Calculated properties

inward diffusion of O at the Ru(10-10) surface, the most weakly bound atom of an adsorbed layer of 4.3 O atoms/nm² (3 per cell), with the others left on the surface, from its most stable site up to 2.15 Å deep to that 2.15 to 4.3 Å deep; BEEF-vdW on rescaled rev-vdW-DF2 geometries (remark: not checked against measurements; not the effective barrier, as the route passes a lower minimum that would trap the atom); energy of the saddle point relative to the starting site (without zero-point energy) 1.92 eV
stibnite Sb₂S₃, point defect Cr(Sb), 4c Wyckoff site, 5 S neighbors at an average of 2.70 Å, chemical potentials referenced to the elemental phases (Δμi = 0); r2SCAN+rVV10 with HSE06 band edges (remark: not checked against measurements); formation energy with Fermi level in mid gap -1.10 eV; most stable charge with Fermi level in mid gap 0.00 e
breaking of the Si-Ge bond in a cluster model of SiGe, Si(OH)F₂-GeH₃, on reaction with F⁻ in the aqueous phase, explicit solvation by 3 further H2O, 1 mol dm⁻³ etchant, by an associative mechanism; DLPNO-CCSD(T)/CBS//B3LYP-D4 plus ωB97M-V/SMD solvation (remark: this method missed its lab check; ωB97M-V's barriers for Ge and SiGe are far above those from measured etch rates); Gibbs energy barrier at 25 °C (largest rise from the reactants or any minimum reached first) 47.2 kJ/mol; log10 of the Eyring rate per bond in s⁻¹ (25 °C, 1 mol/L of etchant) 4.5
rock-salt MgO, point defect Co(Mg), charge +2, spin 1/2, about D3d symmetry, nucleus: O with 6 Mg at 2.09 to 2.12 Å, 3.62 Å from the atom with the most spin, mean of 6 alike; hybrid DFT (HSE06); isotropic ¹⁷O hyperfine coupling a -0.28 MHz; axial ¹⁷O hyperfine coupling b (A∥ = a + 2b) -0.28 MHz; quadrupole coupling eQVzz/h of ¹⁷O -0.02 MHz; net spin on the atom (in its Voronoi cell) 0.001 electrons; net p spin on the atom (in its PAW sphere) 0.001 electrons
zircon-type ZrSiO₄, F(O)-La(Zr) associate, charge +1, spin 1/2, about C1 symmetry, nucleus: O with 1 Si at 1.66 Å and 2 Zr at 2.21 to 2.30 Å, 2.26 Å from the atom with the most spin; hybrid DFT (HSE06) (remark: the defect's images may have set the spin's place); isotropic ¹⁷O hyperfine coupling a -54.3 MHz; axial ¹⁷O hyperfine coupling b (A∥ = a + 2b) -58.0 MHz; net spin on the atom (in its Voronoi cell) 0.349 electrons; net s spin on the atom (in its PAW sphere) 0.009 electrons; net p spin on the atom (in its PAW sphere) 0.301 electrons
amorphous oxide with a metal composition of In:Ga:Zn = 2:1:2, O atom (bonded to 3 In; 3.10 Å from the defect) at an O vacancy holding one H (charge +1; as H on metal; the missing O was bonded to 1 In, 1 Ga and 1 Zn; nearest metals Ga at 1.7 Å, In at 2.3 Å, Zn at 2.4 Å, In at 3.3 Å and Zn at 3.3 Å); HSE06 on r2SCAN geometries (remark: such values missed their lab check; a learned potential made the glass); quadrupole coupling C_Q of ¹⁷O 4.41 MHz
clean hexagonal La₂O₃(0001), ordered monolayer of C6H6O (R-OH → RO* + H*, R = phenyl, H* on a surface anion), grafting density 4.99 molecules/nm², 2 per simulation cell; rev-vdW-DF2 (remark: this kind of calculation missed its lab check; such tilts were far too large; includes a rearrangement of the surface); mean tilt of the tails from the surface normal 15 degrees
bare W(110), Cl atom (bonded to Si) of intact adsorbed SiH2Cl2, coverage 0.88 per nm²; r2SCAN+rVV10 (remark: at best metastable, as a reacted form is lower); bond length Cl-Si 2.06 Å; height above the adsorbate-free surface's top heavy atom 3.7 Å
Rh (Fm3̄m, cubic), cleavage fracture along a (111) sheet of F_i defects, Γ_F = 4.0 nm⁻² (1 per 4 primitive 2D cells), cell charge q = 0, cleaved between atomic planes spaced by 2.19 Å; r2SCAN+rVV10 on r2SCAN geometries (remark: not checked against measurements; r2SCAN probably overstates the clean faces' magnetism); change in the relaxed work of separation per F atom (its segregation energy from the crystal to the new surface, negative if it embrittles) -5.42 eV; relative change in the relaxed work of separation (from the pure crystal's) -65.2 %; relaxed work of separation (both faces together) 1.849 J/m²
second transition state in the aqueous oxidation of the Si-Si bond of SiF-Si at a corner of a ten-atom cage cut from silicon and capped with H, as on a (111) face (a cluster model of silicon) by HO2⁻, 3 further explicit waters, etchant at 1 mol/L, multistep oxidation; at this point: Si-O forms, Si-Si breaks, O-O breaks and H transfer; ωB97M-V/SMD//B3LYP-D4; Si-Si Wiberg bond order (bond to the leaving group) 0.70; intrinsic atomic orbital charge on the central Si 0.52 e; intrinsic atomic orbital charge on the leaving Si 0.60 e; Si-O Wiberg bond order (forming bond) 0.19
gaseous WH2F2, name: difluorodihydridotungsten; binary-encounter-Bethe (BEB) theory on G0W0 levels//ωB97X-D3(BJ) (remark: not checked against measurements; a ground state's spin is unsure); total electron-impact ionization cross section at 70 eV 8.22 Å²; total electron-impact ionization cross section at 100 eV 8.30 Å²; total electron-impact ionization cross section at 200 eV 7.05 Å²; total electron-impact ionization cross section at 500 eV 4.41 Å²; total electron-impact ionization cross section at 1000 eV 2.74 Å²
bare monoclinic HfO2(-111), reaction SiH3(NSi2H6) → SiH3* + NSi2H6* (dissociative adsorption), 1.31 nm² cell; r2SCAN+rVV10; highest occupied level of the slab (before the step, relative to vacuum) -6.86 eV; lowest unoccupied level of the slab (before the step, relative to vacuum) -2.34 eV; change in the cell's outward dipole (at the transition state, from the surface before the step) -0.25 e Å
interstitial-type O defect near the boundary of non-crystalline Al₂O₃ on non-crystalline In₃GaZn₂O₈, 2.3 Å from interface 1 on the amorphous Al₂O₃ side, 2 O neighbours at q = +2, 1 Al, 1 In and 1 Zn neighbours at q = -2; hybrid DFT (HSE06) (remark: one site in one model; the defect moves or rebonds away from this site; its depth differs with its charge; this method missed its lab check); transition level above valence band of amorphous Al2O3 (0/-2) 1.72 eV; transition level below conduction band of amorphous Al2O3 (0/-2) 3.72 eV
α-cristobalite SiO₂(101) at a hydroxyl coverage of 4.9 nm⁻² (one OH per silanol Si), reaction O-BEt2* + NH3 → O-BEt(NH2)* + C2H6 (co-reactant's ligand exchange; following O-H* + BEt3 → O-BEt2* + C2H6; the grafted B is bonded to one O of the surface), simulation box cross-sectional area: 1.63 nm2; transition-state theory on HSE06-D3(BJ)//r2SCAN+rVV10 (remark: r2SCAN+rVV10 missed its lab check on barriers); log10 of the rate of crossing the barrier in s⁻¹ (from the gas at 1 Torr, per free site, 100 °C) -7.5; log10 of the rate of crossing the barrier in s⁻¹ (from the gas at 1 Torr, per free site, 200 °C) -5.7; log10 of the rate of crossing the barrier in s⁻¹ (from the gas at 1 Torr, per free site, 300 °C) -4.5; log10 of the rate of crossing the barrier in s⁻¹ (from the gas at 1 Torr, per free site, 400 °C) -3.6; log10 of the rate constant of crossing the barrier in s⁻¹ (from the adsorbed state, 100 °C) -7.2; log10 of the rate constant of crossing the barrier in s⁻¹ (from the adsorbed state, 200 °C) -3.1
SiBCN (amorphous, 8 at% H, model formula Si₂₈B₂₄N₅₄C₈H₁₀), reaction B-C + HBr → B-Br + H-C of one molecule with one B-C bond, at one 1.61 Å bond picked for a low transition state and for a low product, with the attacked B bonded to 2 N and 1 C, and the leaving C to 4 B at angles of 109°, 111° and 118° to the bond; transition-state theory on r2SCAN+rVV10 (remark: not checked against measurements; the glass is a bond-switching model; this glass's gap and easiest reactions may be those of defects; no tunnelling or back reaction); log10 of the rate constant in s⁻¹ (once the molecule is beside the bond, 400 °C) -3.1; log10 of the rate per bond in s⁻¹ (in equilibrium with the gas at 1 bar, 400 °C) -4.8; log10 of the rate constant in s⁻¹ (once the molecule is beside the bond, 900 °C) 3.6; log10 of the rate per bond in s⁻¹ (in equilibrium with the gas at 1 bar, 900 °C) -0.2
wurtzite GaN (P63mc), Al on Ga's site next to Li on Ga's site, net spin 2 μB at charge 0 and 1 μB at charge -1; r2SCAN + one-dimensional multiphonon theory with HSE06 coupling (remark: from an extrapolated curve; near or past the s-wave limit, so it only shows fast capture; such values missed their lab check badly, and real capture can be far faster); direct multiphonon capture cross-section at 300 K (hole capture at charge -1) 2.6e-13 cm²
Al(CH3)2Cl adsorbed on Al-terminated θ-CuAl2(001) precovered with 6.8 I per nm², 1.46 nm² cell; optB88-vdW//rev-vdW-DF2 (remark: the same calculation in rev-vdW-DF2 missed its lab check on clean surfaces); adsorption energy (negative if bound) -0.70 eV
SiH₂I₂* dissociation to SiHI₂* + H* on the (100) face of Ni-terminated δ-Ni₂Si, axes chosen so that b < a < c, carrying 5.7 Cl per nm², slab area 1.05 × 10⁻¹⁴ cm² per cell; RPBE//rev-vdW-DF2 (remark: not checked against measurements; an adsorbed state may be short-lived; it may split as it lands); reaction energy (each species adsorbed separately) -0.58 eV
structural model 3 of the Si(001)/SiO₂ interface, Si dangling bond (backed by three Si, a centre of the Pb family) near the interface, 0.9 Å into the Si from interface 1, total charge 0, reaction: Si-H + H2O → Si-OH + H2; DFT (r2SCAN) (remark: one path at one site in one model; the reactants have a lower arrangement; not checked against measurements); forward barrier 1.27 eV; reaction energy (final less initial state) -0.52 eV
Nb_Hf substitutional defect in amorphous Hf₄₁Si₁₁N₄₈, averaged over sites; DFT (r2SCAN) (remark: not checked against measurements; a learned potential made the glass; the electronic state varies in some hops; sites were chosen for an easy hop of the host's atom); barrier to hop into a neighbouring Hf vacancy 1.67 eV; activation energy of the vacancy hop relative to Hf's own (barrier difference less binding) 0.17 eV
bilayer of GaSe-type GaInSe2 (Se-In-Ga-Se from the bottom) on SnSe2 midway between AbC AbbA and AbC BccB stacking, stacking listed bottom to top, anions in uppercase, layers strained to a common in-plane lattice constant; optB86b-vdW (remark: not checked against measurements; sensitive to the choice of valence shells); energy relative to AbC AbbA stacking 21.77 meV per unit cell; interlayer spacing between the facing atomic planes 3.166 Å
Ru(cyclo[C(CH₂CH₂)CHCHCHCH])* dissociation on Al/Ru-terminated RuAl(110) (yielding Ru* + cyclo[C(CH₂CH₂)CHCHCHCH]*); harmonic transition-state theory on RPBE//rev-vdW-DF2 (remark: the saddle has no imaginary mode on a rigid slab; a much lower path may exist; DFT didn't follow the whole path); log10 of the forward rate constant in s⁻¹ (200 °C) -4.3; log10 of the forward rate constant in s⁻¹ (300 °C) -1.2; log10 of the forward rate constant in s⁻¹ (400 °C) 1.0; log10 of the backward rate constant in s⁻¹ (300 °C, per site at unit coverages) 7.3
gas-phase reaction Hf(NHtBu)(OMe)3 → Hf(OMe)3 + NHtBu; a collision-limit estimate on CCSD(T)//PBE0-D3(BJ) (remark: not checked against measurements); log10 of an upper bound on the high-pressure rate constant in s⁻¹ (200 °C) -25.0; log10 of an upper bound on the high-pressure rate constant in s⁻¹ (300 °C) -17.0; log10 of an upper bound on the high-pressure rate constant in s⁻¹ (400 °C) -11.4
non-crystalline SrTiO₃, reaction Sr-O + HCl → Sr-Cl + H-O of one molecule with one Sr-O bond, at one 2.48 Å bond picked for a low transition state, with the attacked Sr bonded to 7 O, and the leaving O to 1 Ti and 3 Sr at angles of 96°, 98° and 156° to the bond, in the product; r2SCAN+rVV10 (remark: a learned potential made the glass; other bonds change too; the molecule falls apart with no barrier; the attacked bond doesn't fully break); Bader charge of the attacked Sr 1.65 e; Bader charge of the leaving O -1.38 e; Bader charge of the molecule's Cl -0.81 e; Bader charge of the transferred H 0.62 e
the aqueous cleavage of the Mo-O bond of MoO2(OH)-OMoO2OH (a cluster model of MoO3) by HF with H3O⁺, 3 further explicit waters, etchant at 1 mol/L, its parts already together, an alternative to the lowest path found, a path on which the metal first binds the new group; ωB97M-V/C-PCM//B3LYP-D4 (remark: this method missed its lab check; the metal has fewer neighbors than in many solids, so may react far more easily than its film; the metal may hold too few waters; ωB97M-V's barriers on metals are below measured ones; forms with a further bridge, which can be much lower, were left out); Gibbs energy barrier at 25 °C (largest rise from the reactants or any minimum reached first) 42.3 kJ/mol
gaseous ZrCpF2, name: (cyclopentadienyl)difluorozirconium; G0W0@ωB97X-D3(BJ)//ωB97X-D3(BJ) (remark: not checked against measurements); binding energy of occupied level 13 (counted from the highest, with levels of like energy grouped) 14.7 eV; binding energy of occupied level 14 (counted from the highest, with levels of like energy grouped) 18.1 eV; binding energy of occupied level 15 (counted from the highest, with levels of like energy grouped) 18.6 eV; binding energy of occupied level 16 (counted from the highest, with levels of like energy grouped) 23.1 eV; binding energy of occupied level 17 (counted from the highest, with levels of like energy grouped) 27.5 eV; binding energy of occupied level 18 (counted from the highest, with levels of like energy grouped) 33.5 eV
HfC (Fm3̄m, cubic), point defect Fᵢ, lowest-energy site, F kicks out C and occupies its site, F coordinated by 6 Hf and 1 C, host C displaced off-lattice, F referenced to HF with H₂ as by-product; RPBE on rescaled r2SCAN geometries (remark: not checked against measurements); solution energy (without zero-point energy) 3.30 eV; solution energy (with zero-point energy from r2SCAN) 3.25 eV
ordered Mg₀.₅Zn₀.₅O (Pmc2₁, orthorhombic), point defect Nᵢ, ordered alloy; DD-RSH-CAM (remark: a lower state may be missing; a further charge may be stable; this method missed its lab check); highest stable charge 3 e; lowest stable charge -1 e
gaseous Zn(dmae)2, name: bis(2-dimethylaminoethoxo)zinc; G0W0@ωB97X-D3(BJ)//ωB97X-D3(BJ) (remark: not checked against measurements); binding energy of occupied level 8 (counted from the highest, with levels of like energy grouped) 13.0 eV; binding energy of occupied level 9 (counted from the highest, with levels of like energy grouped) 13.0 eV; binding energy of occupied level 10 (counted from the highest, with levels of like energy grouped) 13.6 eV; binding energy of occupied level 11 (counted from the highest, with levels of like energy grouped) 14.1 eV; binding energy of occupied level 12 (counted from the highest, with levels of like energy grouped) 14.3 eV; binding energy of occupied level 13 (counted from the highest, with levels of like energy grouped) 14.4 eV
CuCl₂(001) surface, ligand transfer Cl* + Sn(acac)2 → acac* + SnCl(acac), which hands acac to a top Cu atom (originally bonded to 4 Cl), periodic surface cell, 1.67 nm² in area; r2SCAN+rVV10 (remark: this method missed its lab check on barriers; a lower magnetic state may exist; a lower path may exist; a spin crossing wasn't calculated; its electronic state is in doubt; no saddle was found; the gas is oxidised by the surface as it binds; the product has a lower form); activation barrier (from the adsorbed state) 4.02 eV
gaseous TeCl, name: tellurium monochloride; G0W0@ωB97X-D3(BJ)//ωB97X-D3(BJ) (remark: not checked against measurements); binding energy of occupied level 1 (counted from the highest, with levels of like energy grouped) 8.5 eV; binding energy of occupied level 2 (counted from the highest, with levels of like energy grouped) 8.9 eV; binding energy of occupied level 3 (counted from the highest, with levels of like energy grouped) 9.8 eV; binding energy of occupied level 4 (counted from the highest, with levels of like energy grouped) 12.2 eV; binding energy of occupied level 5 (counted from the highest, with levels of like energy grouped) 12.5 eV; binding energy of occupied level 6 (counted from the highest, with levels of like energy grouped) 12.8 eV
monoclinic Ga₂O₃, point defect Alᵢ, q = +3, defect density 1×10²⁰ cm⁻³, without phonon-carrier scattering, orientational average; HSE06 (partly with r2SCAN force constants) + T-matrix and Boltzmann transport (remark: the same calculation in r2SCAN missed its lab check on dopants that give free carriers; the defect's scattering is probably a little low); lattice thermal conductivity at 300 K (free paths limited by boundaries to 20 nm) 4.20 W/(m K); lattice thermal conductivity at 300 K (free paths limited by boundaries to 100 nm) 6.05 W/(m K); lattice thermal conductivity at 300 K (free paths limited by boundaries to 1000 nm) 8.89 W/(m K)